First-principles data

## cubic Ge3As4 [P-43m]
r2SCAN results
E_form: -0.01 eV atom⁻¹

## Ag2BiNi2V2O8(AsO4) [Cc]
r²SCAN+U results
E_form: -1.59 eV atom⁻¹

## monoclinic SrSc4O6 [C2/m]
r2SCAN results
E_form: -3.44 eV atom⁻¹

## tetragonal LiZnPSe4 [I-4]
r²SCAN+rVV10 results
E_form: -0.60 eV atom⁻¹

## rhombohedral Sc3Al5O12 [R3]
HSE06 results
E_form: -3.30 eV atom⁻¹

## tetragonal Ag2AuSn5P6 [I-42m]
r2SCAN results
E_form: -0.04 eV atom⁻¹

## calcite-type InBO3
r²SCAN+rVV10 results
E_form: -2.34 eV atom⁻¹

## monoclinic MoNCl [P21/m]
r2SCAN results
E_form: -0.74 eV atom⁻¹